Simulation summary

Formula  Theory  Remark  Result
R-3m KHoS2(10-14) on P4mm BaTiO3(210)  r2SCAN+rVV10 with HSE06 band edges  4f levels left out  band offset VBM(KHoS₂) − VBM(BaTiO₃) 0.948 eV; band offset CBM(KHoS₂) − CBM(BaTiO₃) 0.844 eV
hexagonal Si₃N₄(101̄0)/cubic BaF₂(111) heterojunction  r2SCAN+rVV10 with HSE06 band edges  -  band offset VBM(Si₃N₄) − VBM(BaF₂) 2.95 eV; band offset CBM(Si₃N₄) − CBM(BaF₂) -0.0909 eV